r²SCAN run on CoZnGe (space group Imm2) finished: formation enthalpy = 0.0 eV/atom
r2SCAN+rVV10 run on BePdF₆ (space group P1̄) finished: formation enthalpy = -2.2 eV/atom
r²SCAN run on Ra₂SrUO₆ (space group R3̄) finished: formation enthalpy = -3.3 eV/atom
r²SCAN run on Eu(OH)₂I (space group P2₁/m) finished: formation enthalpy = -1.8 eV/atom